Calculated properties

vacancy-compensated Sc-doped Pca2₁ HfO₂, Sc on 12.5% of cation sites and vacancies on 3.12% of O sites, (111) film at 0% biaxial strain, one quasi-random Hf28Sc4O62 cell
functional: r2SCAN
remark: not checked against measurements
calculated bandgap energy (counting any defect levels): 4.4 eV